Computed values

ordered Ba₀.₅Sr₀.₅ZrO₃ in P4/mmm
functional: PET-MAD-S 1.6 (machine-learned potential)
remark: without LO-TO splitting
highest phonon wavenumber at q = 0 (without LO–TO splitting): 752 cm-1

FeSi-type OsSi in P213
functional: HSEsol
theoretical smallest valence-to-conduction band gap at the same k-point: 1.191 eV
measured: band gap 0.34 eV (cubic)